Simulation summary

TiNpNaO₆ (space group #163)
functional: r2SCAN shifted to the HSE06 gap + SOC
refractive index for 589 nm light polarised normal to the c axis: 2.38
real part of the refractive index for E ∥ c at 589 nm: 2.00

MnP₂S₆ (space group #5)
functional: r2SCAN+rVV10 shifted to the HSE06 gap
n(589 nm) nearly ⊥ ab: 2.75
refractive index at 589 nm for light polarized at 8° to a: 3.20
refractive index along the b axis at 589 nm: 3.24

C12H19NNiSi (space group P-1)
functional: r2SCAN+rVV10 shifted to the HSE06 gap
refractive index at 589 nm for light polarized at 41° to a: 1.69
principal refractive index at 589 nm approximately along b*: 1.78
589 nm refractive index for polarization 41° off the c-axis: 1.96

C₆H₂₀BGaO (space group #2)
functional: r2SCAN+rVV10 shifted to the HSE06 gap
589 nm refractive index along an indicatrix axis inclined at 42° to b: 1.56
refractive index at 589 nm for light polarized at 47° to a: 1.58
589 nm refractive index for polarization 29° off the c-axis: 1.60

Rb₃Sb₂Br₉ (space group #14)
functional: r2SCAN+rVV10 shifted to the HSE06 gap
refractive index along the b axis at 589 nm: 2.27
refractive index at 589 nm for light polarized at 56° to a: 2.28
589 nm refractive index for polarization 21° off the c-axis: 2.32

GaScBa₂S₅ (space group #36)
functional: r2SCAN+rVV10 shifted to the HSE06 gap
refractive index along the a axis at 589 nm: 2.49
refractive index along the b axis at 589 nm: 2.42
real part of the refractive index for E ∥ c at 589 nm: 2.42

Ca5GeSb2 (space group Pnma)
functional: r2SCAN+rVV10 shifted to the HSE06 gap
refractive index along the a axis at 589 nm: 4.10
refractive index along the b axis at 589 nm: 4.11
real part of the refractive index for E ∥ c at 589 nm: 4.44

TeSe₂O₆ (space group #146)
functional: r2SCAN+rVV10 shifted to the HSE06 gap
refractive index for 589 nm light polarised normal to the c axis: 2.57
real part of the refractive index for E ∥ c at 589 nm: 2.19